Calculated properties

crystal & space group & case & method & remark & result \\
\hline
La$_3$Y$_3$Zn$_3$AlGa$_2$ & Imm2, orthorhombic & - & DFT-r2SCAN & - & lattice parameter along the a axis 5.205 angstrom; b lattice parameter 15.63 angstrom; c-axis lattice parameter 7.362 angstrom; calculated density 5.799 g/cm^3; mean nearest-neighbour distance 3.162 angstrom \\
hafnium nitride Hf$_3$N & R$\bar{3}$c, rhombohedral & - & DFT-r2SCAN & - & electronic DOS in a window of about ±0.2 eV centered on the Fermi energy 0.627 states/eV per atom \\
BSiPN$_4$ & R3, rhombohedral & +3% biaxial strain in the (10-10) plane & sX-LDA & - & calculated bandgap 5.0 eV \\
Rb$_2$WO$_2$F$_4$ & C2/m, monoclinic & - & DFT-PBEsol & - & minimum optical phonon frequency ω$_{min}$ at the Γ point (imaginary modes negative) 48.94 cm^-1; mean high-frequency relative permittivity 2.637; n$_{avg}$ (long-wavelength limit, mean over directions) 1.624 \\
NiGa intermetallic & Cmcm, orthorhombic & on the lattice of NbGa & HISS & - & electronic DOS in a window of about ±0.2 eV centered on the Fermi energy 0.284 states/eV per atom; ⟨v$_F$⟩ 8.533 10⁵ m/s \\
KMgSbCl$_6$ & P312, trigonal & - & HSE06+BSE & - & E$_B$ of the lowest-lying direct exciton 0.981 eV; lowest optically allowed excitonic transition energy 3.398 eV; 589 nm refractive index with excitonic contributions included 2.066 \\
NiAu$_3$Al$_8$ intermetallic & Pm$\bar{3}$m, cubic & - & DFT-HSE06 & - & minimum optical phonon frequency ω$_{min}$ at the Γ point (imaginary modes negative) 96.01 cm^-1 \\
francium molybdenum copper iodide Fr$_2$MoCuI$_6$ & Fm$\bar{3}$m, cubic & at 0.5 GPa & WC & not the ground state & highest spin magnetic moment among all atomic sites 2.305 μ_B \\
NaCd2GaO4 & I-42m & - & r²SCAN+rVV10 & doubtful: it relaxed to a cell whose proportions differ from the given one's by over 8% & formation enthalpy -1.6 eV per atom \\
beryllium cadmium zinc sulfide Be$_2$CdZn$_2$S$_5$ & R3m, rhombohedral & +1% biaxial strain in the (11-20) plane & DFT-PBEsol & - & calculated bandgap 2.0 eV \\
La$_6$As$_2$SbBi$_3$ & C2/m, monoclinic & - & DFT-HSE06 & without LO-TO splitting & highest optical phonon frequency at Γ 151 cm^-1 \\
Zn5S3Se2 & C2 & - & r²SCAN+SOC & doubtful: it includes the strain energy of another functional's geometry & formation enthalpy -0.9 eV per atom \\
TaNb2Ru & F-43m & - & DFT-PBEsol & - & bulk resistivity at room temperature 9 micro-ohm cm \\
KNaIn2Br4 & P2/m & - & TASK & - & electron effective mass m* 0.79 m_0 \\
monoclinic CaGe$_2$O$_5$ & - & - & SevenNet-0 (machine-learned potential) & without LO-TO splitting & highest optical phonon frequency at Γ 804 cm^-1 \\
lead tin telluride PbSn$_2$Te$_3$ & P$\bar{3}$m1, trigonal & - & DFT-r2SCAN & - & minimum optical phonon frequency ω$_{min}$ at the Γ point (imaginary modes negative) -33.53 cm^-1 \\